Calculated properties

A Zn atom (bonded to 4 O; 3.63 Å from the defect) at an O vacancy holding one H (charge -1; as H on metal; the missing O was bonded to 1 Ga and 2 Zn; nearest metals Ga at 1.6 Å, Zn at 2.4 Å, Zn at 2.8 Å, Zn at 3.3 Å and Ga at 3.3 Å) in low-density a-InGaZnO₄ (ρ = 5.53 g/cm³) was studied in HSE06 on r²SCAN geometries (remark: such values missed their lab check; a learned potential made the glass; metals trap two of the electrons, and in HSE06 such forms are almost never as stable as charge +1), where its C_Q(⁶⁷Zn) equals 23.9 MHz.